formula & symmetry & experimental value & functional & result \\
\hline
In₈NiMg₂ & P4/mmm & - & DFT (r2SCAN) & absorption cross section per particle volume (C_abs/V) for a small sphere immersed in water, 400 to 700 nm 6.4 μm²/μm³; absorption cross section per particle volume (C_abs/V) for a small sphere immersed in water, 700 to 1350 nm 1.7 μm²/μm³ \\
VCdO₃Cl & Pnma & - & DFT (r2SCAN) & C11 42.7 GPa; C12 24.8 GPa; C13 33.0 GPa; C22 160 GPa; C23 54.1 GPa; C33 79.4 GPa \\
CdK₂P₂O₆ & C2/m & - & hybrid DFT (HSE06) & calculated electronic band gap 5.20 eV \\
InPd₄Sc₅ & P4/mmm & - & DFT (r2SCAN) & absorption cross section per particle volume (C_abs/V) for a small sphere immersed in water, 400 to 700 nm 26 μm²/μm³; absorption cross section per particle volume (C_abs/V) for a small sphere immersed in water, 700 to 1350 nm 8.0 μm²/μm³ \\
RuLa₄Si & C2/c & - & DFT (r2SCAN) & ρλ along the worst axis 44.9 ×10⁻¹⁶ Ω m²; transport spin polarization 13 % \\
GaAuCa & P6̄m2 & - & DFT (r2SCAN) & C11 140 GPa; C12 67.4 GPa; C13 42.0 GPa; C33 57.7 GPa; C44 33.6 GPa \\
V₆Si₅ & Ibam & formation enthalpy = -542 kJ/mol (298 K, Knudsen effusion mass spectrometry) & DFT (r2SCAN) & formation energy -0.57 eV/atom \\
Ga₂Ni₂Sr & Fddd & - & DFT (r2SCAN) & L* value 76; a* (CIELAB colour) 5; CIELAB yellow-blue coordinate b* 3; colour coordinate C* (CIELAB) 6 \\